Calculated properties

Task: estimate the r2SCAN result for the F-O pair (Fᵢ–Oᵢ) in diamond cubic elemental silicon (Fd3̄m) (charge -1, Cs symmetry, atom: the defect's O, with 2 Si as neighbours).
Answer: single-atom (Einstein) wavenumber (stiffest axis, with all other atoms held) 877 cm-1, single-atom (Einstein) wavenumber (middle axis, with all other atoms held) 480 cm-1 and single-atom (Einstein) wavenumber (softest axis, with all other atoms held) 177 cm-1

Q: What does r2SCAN give for the F-Ga pair (FC–GaSi) in 4H-carborundum (P6₃mc) (4H polytype, charge 0, Cs symmetry, atom: the defect's F, with 1 Si and 1 Ga as neighbours)?
A: The single-atom (Einstein) wavenumber (stiffest axis, with all other atoms held) is 588 cm-1, the single-atom (Einstein) wavenumber (middle axis, with all other atoms held) is 284 cm-1 and the single-atom (Einstein) wavenumber (softest axis, with all other atoms held) is 221 cm-1.